Simulation summary

compound	symmetry	system	theory	remark	result
m-HfO₂	-	Ti atom occupying a Hf lattice site next to the F interstitial (Ti_Hf–Fᵢ), charge -2, spin 1/2, about C1 symmetry, nucleus: O with 1 Ti at 1.97 Å and 2 Hf at 2.05 to 2.08 Å, 1.97 Å from the atom with the most spin	DD-PBE0 on HSE06 geometries	-	isotropic ¹⁷O hyperfine coupling a 3.50 MHz; axial ¹⁷O hyperfine coupling b (A∥ = a + 2b) -0.53 MHz; quadrupole coupling eQVzz/h of ¹⁷O -1.26 MHz; net spin on the atom (in its Voronoi cell) -0.002 electrons
corundum (Al₂O₃)	-	Li atom occupying an Al lattice site (LiAl), charge -1, spin 1/2, about C1 symmetry, nucleus: O with 3 Al at 1.87 to 2.01 Å, with the most spin	DD-PBE0 on HSE06 geometries	-	isotropic ¹⁷O hyperfine coupling a -58.5 MHz; axial ¹⁷O hyperfine coupling b (A∥ = a + 2b) -127 MHz; quadrupole coupling eQVzz/h of ¹⁷O -13.8 MHz; net spin on the atom (in its Voronoi cell) 0.820 electrons
α-quartz SiO₂	-	Cd atom occupying a Si lattice site (CdSi), charge -1, spin 1/2, about C1 symmetry, nucleus: O with 2 Si at 1.60 to 1.62 Å, 2.55 Å from the atom with the most spin	r2SCAN on HSE06 geometries	in a test radical the isotropic part was over 25% off the all-electron value	isotropic ¹⁷O hyperfine coupling a -6.33 MHz; axial ¹⁷O hyperfine coupling b (A∥ = a + 2b) -11.5 MHz
wurtzite ZnO	P63mc	Ir on Zn's site, charge 0, spin 3/2, about C3v symmetry, nucleus: O with 4 Zn at 1.96 to 1.98 Å, 5.02 Å from the atom with the most spin, mean of 6 alike	HSE06	-	isotropic ¹⁷O hyperfine coupling a -1.05 MHz; axial ¹⁷O hyperfine coupling b (A∥ = a + 2b) -0.18 MHz; net spin on the atom (in its Voronoi cell) 0.003 electrons; net p spin on the atom (in its PAW sphere) 0.002 electrons
rutile SnO₂	-	F atom occupying an O lattice site next to a N atom occupying an O lattice site (FO–NO), charge +1, spin 1/2, about C2v symmetry, nucleus: O with 3 Sn at 2.01 to 2.06 Å, 3.27 Å from the atom with the most spin, mean of 2 alike	r2SCAN on HSE06 geometries	in a test radical the isotropic part was over 25% off the all-electron value	isotropic ¹⁷O hyperfine coupling a 1.52 MHz; axial ¹⁷O hyperfine coupling b (A∥ = a + 2b) 0.22 MHz
cubic Y2O3	Ia-3	Ca on Y's site next to a vacancy of O, charge 0, spin 1/2, on the Y site with 6 O at a mean 2.28 Å, about C1 symmetry, nucleus: O with 4 Y at 2.23 to 2.30 Å, 2.23 Å from the atom with the most spin	HSE06	-	isotropic ¹⁷O hyperfine coupling a -8.08 MHz; axial ¹⁷O hyperfine coupling b (A∥ = a + 2b) -1.63 MHz; quadrupole coupling eQVzz/h of ¹⁷O -0.80 MHz; field-gradient asymmetry η 0.60; net spin on the atom (in its Voronoi cell) 0.010 electrons; net s spin on the atom (in its PAW sphere) 0.001 electrons
HfZrO₄	Pc, No. 7	Y atom occupying a Zr lattice site (YZr), polar orthorhombic phase, Hf and Zr in alternate (001) planes, charge 0, spin 1/2, about C1 symmetry, nucleus: O with 2 Hf at 2.08 to 2.12 Å and 1 Zr at 2.21 Å, 2.71 Å from the atom with the most spin	r2SCAN on HSE06 geometries	a lower, rearranged state exists; in a test radical the isotropic part was over 25% off the all-electron value	isotropic ¹⁷O hyperfine coupling a -11.6 MHz; axial ¹⁷O hyperfine coupling b (A∥ = a + 2b) -11.9 MHz
monoclinic ZrO2	P21/c	Cl on O's site next to La on Zr's site, charge -1, spin 1/2, on the O site with 3 Zr at a mean 2.09 Å, about C1 symmetry, nucleus: O with 4 Zr at 2.11 to 2.38 Å, 2.13 Å from the atom with the most spin	HSE06	-	isotropic ¹⁷O hyperfine coupling a 2.43 MHz; axial ¹⁷O hyperfine coupling b (A∥ = a + 2b) -5.99 MHz; net spin on the atom (in its Voronoi cell) 0.066 electrons; net p spin on the atom (in its PAW sphere) 0.010 electrons
hexagonal La2O3	P-3m1	Zn on La's site, charge +1, spin 1, about Cs symmetry, nucleus: O with 1 Zn at 2.00 Å and 3 La at 2.45 to 2.63 Å, 3.1 Å from the atom with the most spin	r2SCAN on HSE06 geometries	a lower, rearranged state exists; in a test radical the isotropic part was over 25% off the all-electron value	isotropic ¹⁷O hyperfine coupling a -7.28 MHz; axial ¹⁷O hyperfine coupling b (A∥ = a + 2b) -5.00 MHz
beta-Ga₂O₃	C2/m, No. 12	Ca atom occupying a Ga lattice site next to the H interstitial (Ca_Ga–Hᵢ), charge +1, spin 1/2, on the Ga site with 6 O at a mean 2.00 Å, about C1 symmetry, nucleus: O with 3 Ga at 1.86 to 1.95 Å, 2.77 Å from the atom with the most spin	r2SCAN on HSE06 geometries	in a test radical the isotropic part was over 25% off the all-electron value	isotropic ¹⁷O hyperfine coupling a -8.93 MHz; axial ¹⁷O hyperfine coupling b (A∥ = a + 2b) -9.91 MHz
rutile TiO2	P42/mnm	Ru on Ti's site, charge 0, spin 1, about D2h symmetry, nucleus: O with 2 Ti at 1.91 to 1.97 Å and 1 Ru at 2.00 Å, 2.0 Å from the atom with the most spin, mean of 4 alike	HSE06	-	isotropic ¹⁷O hyperfine coupling a -1.58 MHz; axial ¹⁷O hyperfine coupling b (A∥ = a + 2b) -4.77 MHz; quadrupole coupling eQVzz/h of ¹⁷O -3.87 MHz; field-gradient asymmetry η 0.36; net spin on the atom (in its Voronoi cell) 0.046 electrons; net s spin on the atom (in its PAW sphere) 0.001 electrons
zircon-type ZrSiO₄	-	N atom occupying an O lattice site (NO), charge +3, spin 1, about C1 symmetry, nucleus: O with 1 Si at 1.63 Å and 2 Zr at 2.17 to 2.23 Å, 2.95 Å from the atom with the most spin	DD-PBE0 on HSE06 geometries	this charge is never the stable one; a lower, rearranged state exists	isotropic ¹⁷O hyperfine coupling a -1.96 MHz; axial ¹⁷O hyperfine coupling b (A∥ = a + 2b) -1.40 MHz; quadrupole coupling eQVzz/h of ¹⁷O -2.49 MHz; net spin on the atom (in its Voronoi cell) 0.014 electrons
MgO	Fm-3m	Pd on Mg's site, charge +1, spin 1/2, about D4h symmetry, nucleus: O with 1 Pd at 2.05 Å and 5 Mg at 2.12 to 2.19 Å, 2.05 Å from the atom with the most spin, mean of 4 alike	HSE06	-	isotropic ¹⁷O hyperfine coupling a -12.6 MHz; axial ¹⁷O hyperfine coupling b (A∥ = a + 2b) -3.92 MHz; quadrupole coupling eQVzz/h of ¹⁷O -5.96 MHz; field-gradient asymmetry η 0.01; net spin on the atom (in its Voronoi cell) 0.017 electrons; net s spin on the atom (in its PAW sphere) 0.002 electrons
h-BN	P63/mmc	O on N's site next to O on N's site, at the measured lattice, charge +1, spin 1/2, about Cs symmetry, nucleus: O with 3 B at 1.45 to 1.56 Å, part of the defect, 1.56 Å from the atom with the most spin, mean of 2 alike	PBEsol on HSE06 geometries	-	isotropic ¹⁷O hyperfine coupling a -66.9 MHz; axial ¹⁷O hyperfine coupling b (A∥ = a + 2b) -5.78 MHz; quadrupole coupling eQVzz/h of ¹⁷O 5.34 MHz; net spin on the atom (in its Voronoi cell) 0.050 electrons
Si2N2O	Cmc21	Mn on Si's site, charge -2, spin 5/2, about C1 symmetry, nucleus: O with 1 Si at 1.56 Å and 1 Mn at 1.92 Å, 1.92 Å from the atom with the most spin	DD-PBE0 on HSE06 geometries	-	isotropic ¹⁷O hyperfine coupling a -5.62 MHz; axial ¹⁷O hyperfine coupling b (A∥ = a + 2b) -0.65 MHz; quadrupole coupling eQVzz/h of ¹⁷O -2.22 MHz; net spin on the atom (in its Voronoi cell) 0.090 electrons
tetragonal SrTiO3	I4/mcm	Ru on Ti's site, charge 0, spin 1, about C1 symmetry, nucleus: O with 1 Ru at 1.90 Å, 1 Ti at 2.07 Å and 3 Sr at 2.65 to 2.77 Å, 1.9 Å from the atom with the most spin	DD-PBE0 on HSE06 geometries	some of the distortion may be the host's own	isotropic ¹⁷O hyperfine coupling a -5.32 MHz; axial ¹⁷O hyperfine coupling b (A∥ = a + 2b) 8.33 MHz; quadrupole coupling eQVzz/h of ¹⁷O -3.40 MHz; net spin on the atom (in its Voronoi cell) 0.204 electrons
zircon-type HfSiO₄	-	N atom occupying an O lattice site next to a N atom occupying an O lattice site (NO–NO), charge +1, spin 1/2, about C1 symmetry, nucleus: O with 1 Si at 1.61 Å and 2 Hf at 2.13 to 2.30 Å, 2.83 Å from the atom with the most spin	r2SCAN on HSE06 geometries	a lower, rearranged state exists; in a test radical the isotropic part was over 25% off the all-electron value	isotropic ¹⁷O hyperfine coupling a -4.11 MHz; axial ¹⁷O hyperfine coupling b (A∥ = a + 2b) -3.29 MHz
InGaZnO₄	P2/m, No. 10	Co atom occupying a Ga lattice site (CoGa), Ga and Zn ordered in rows, charge -1, spin 3/2, about Cs symmetry, nucleus: O with 1 Ga at 1.85 Å, 2 Zn at 1.96 Å and 1 Co at 2.26 Å, 2.26 Å from the atom with the most spin	DD-PBE0 on HSE06 geometries	-	isotropic ¹⁷O hyperfine coupling a -8.77 MHz; axial ¹⁷O hyperfine coupling b (A∥ = a + 2b) -2.56 MHz; quadrupole coupling eQVzz/h of ¹⁷O 3.54 MHz; net spin on the atom (in its Voronoi cell) 0.030 electrons
wurtzite AlN	-	O atom occupying a N lattice site next to a Sc atom occupying an Al lattice site (ON–ScAl), charge 0, spin 1/2, about C1 symmetry, nucleus: O with 3 Al at 1.84 to 1.96 Å and 1 Sc at 2.14 Å, part of the defect, 2.14 Å from the atom with the most spin	PBEsol on HSE06 geometries	-	isotropic ¹⁷O hyperfine coupling a -70.0 MHz; axial ¹⁷O hyperfine coupling b (A∥ = a + 2b) -6.43 MHz; quadrupole coupling eQVzz/h of ¹⁷O 1.97 MHz; net spin on the atom (in its Voronoi cell) 0.067 electrons